First-principles data

RuSiTi (Pnma)
functional: HISS
density of states within about 0.4 eV of the Fermi energy: 0.126 states/eV per atom

C6Ti2V3Zr (P-1)
functional: r2SCAN+SOC
density of states within about 0.4 eV of the Fermi energy: 0.396 states/eV per atom

BaLaZrTiN5 (I4/mmm)
functional: r²SCAN
density of states within about 0.4 eV of the Fermi energy: 0.527 states/eV per atom
mixing energy relative to BaLaTi2N5 and BaLaZr2N5 in the P4/mmm structure: 2.768 meV per atom

HfNb11Mn8Ru4 (I4/mmm)
functional: GGA-PBEsol
density of states within about 0.4 eV of the Fermi energy: 0.764 states/eV per atom

Ti3IrRh2 (P4/mmm)
functional: HSE
density of states within about 0.4 eV of the Fermi energy: 0.712 states/eV per atom

Ga2Rh2Y (Cmme), substitutional Sn on the Ga site (4-fold site), 1 in 12
functional: r2SCAN+SOC
density of states within about 0.4 eV of the Fermi energy: 0.474 states/eV per atom

La10Ge3As3 (P31m)
functional: r²SCAN
density of states within about 0.4 eV of the Fermi energy: 0.916 states/eV per atom

Au7InSn2Sb2 (Fmmm), Zn substituting for Au (6-fold site), 1 in 14
functional: rev-vdW-DF2
density of states within about 0.4 eV of the Fermi energy: 0.427 states/eV per atom

Mn2N (dimanganese nitride) (P-31m)
functional: rev-vdW-DF2
density of states within about 0.4 eV of the Fermi energy: 0.826 states/eV per atom
spin polarization P close to the Fermi level: 6.54 %
maximum local spin moment: 2.077 μB
experimental value: Mn2N (orthorhombic, Pbcn): ordered moment = 1.6 μB (for Mn, 120 K)

Co4Mg3Si4 (I-43m)
functional: r2SCAN+SOC
density of states within about 0.4 eV of the Fermi energy: 0.407 states/eV per atom

LaNiP (P6_3/mmc), substitutional Pd on the Ni site, 1 in 12
functional: r2SCAN+rVV10
density of states within about 0.4 eV of the Fermi energy: 0.496 states/eV per atom

AgCu9 (Cmmm), neutral interstitial C atom, 50-atom cell
functional: HSE
density of states within about 0.4 eV of the Fermi energy: 0.218 states/eV per atom

AlAu2 (Pnma)
functional: HSEsol
density of states within about 0.4 eV of the Fermi energy: 0.193 states/eV per atom

Al3GaLa (I4mm)
functional: r2SCAN+D4
density of states within about 0.4 eV of the Fermi energy: 0.442 states/eV per atom

AlCuZr (P-6m2), neutral Cu antisite on the Al site, 36-atom cell
functional: LDA
density of states within about 0.4 eV of the Fermi energy: 0.694 states/eV per atom

CaIr2Nb2 (I4/mmm), substitutional Sc on the Nb site, 1 in 10
functional: HSE
density of states within about 0.4 eV of the Fermi energy: 0.367 states/eV per atom

1T-vanadium ditelluride, substitutional Ta on the vanadium site, 1 in 9
functional: vdW-DF2
density of states within about 0.4 eV of the Fermi energy: 0.775 states/eV per atom
spin polarization P close to the Fermi level: 60.14 %
maximum local spin moment: 1.525 μB

Ir7Si6Ti4 (Im-3m), substitutional Sc on the Ti site, 1 in 8
functional: GGA-PBEsol
density of states within about 0.4 eV of the Fermi energy: 0.476 states/eV per atom

MoB (molybdenum monoboride) (C2/c), substitutional Zr on the Mo site, 1 in 14
functional: HSE
density of states within about 0.4 eV of the Fermi energy: 0.332 states/eV per atom

CdGe2La8Mg5 (I4/mmm)
functional: r²SCAN
density of states within about 0.4 eV of the Fermi energy: 0.887 states/eV per atom
mixing energy relative to Mg3La4Ge and Cd3La4Ge in the P4/mmm structure: 0.454 meV per atom

Al5GeIn6P10Sb2 (Cm), close pair
functional: LDA
density of states within about 0.4 eV of the Fermi energy: 0.131 states/eV per atom

Fe3Pd13 (Amm2), neutral Pd vacancy (site 5 of 7), 32-atom cell
functional: GGA-PBEsol
density of states within about 0.4 eV of the Fermi energy: 0.967 states/eV per atom
spin polarization P close to the Fermi level: -31.36 %
total spin moment ms of the cell: 27.86 μB
maximum local spin moment: 3.333 μB

CRu2YZn2 (P4/mmm)
functional: r²SCAN
density of states within about 0.4 eV of the Fermi energy: 0.446 states/eV per atom

Mo3N5TaW (P3m1)
functional: SCAN+rVV10
density of states within about 0.4 eV of the Fermi energy: 0.467 states/eV per atom